[r2SCAN] In2Al5As4P3 (R3m): directional harmonic mean hole mass ⟨1/mh*⟩⁻¹ = 0.309 m_e
[r2SCAN0] barium platinate (No. 63): computed direct band gap = 3.420 eV
[PBEsol] UIr2 (Fd-3m): formation enthalpy = -0.47 eV atom⁻¹
[TASK] CaIn2O4 (I4/mmm): directional harmonic mean hole mass ⟨1/mh*⟩⁻¹ = 1.728 m_e
[TM] HfMoSnS6 (Cm): mean density of states in a window of roughly ±0.2 eV centred on EF = 0.377 states/eV per atom
[PET-MAD-S 1.6 (machine-learned potential)] Ta₄Si₃P (No. 166): formation enthalpy = -0.16 eV atom⁻¹
[BEEF-vdW] CdZn₂O₃ (No. 156), +1.5% (10-10) biaxial strain: ΔE vs. the undeformed cell = 2.915 meV per atom, mean biaxial stress (tension positive) = 2.341 GPa
[MACE-MPA-0 (machine-learned potential)] IrPt₄Ni₃ (No. 139): modulus of rigidity (Hill average) = 89.75 GPa, E_Hill = 239.7 GPa, elastic stiffness constant C11 = 338.6 GPa, elastic stiffness constant C12 = 203.5 GPa, elastic stiffness constant C13 = 202.3 GPa, elastic stiffness constant C33 = 298.2 GPa